Simulation summary

monoclinic HfO₂, defect pair of S on the O site and Ti on the Hf site, charge -2, spin 1, on the O site with 3 Hf at a mean 2.08 Å, about C1 symmetry, nucleus: O with 2 Hf at 1.99 to 2.03 Å and 1 Ti at 2.19 Å, 2.19 Å from the atom with the most spin | r2SCAN on HSE06 geometries | ¹⁷O CQ: 1.14 MHz | local spin population from Voronoi analysis: 0.033 electrons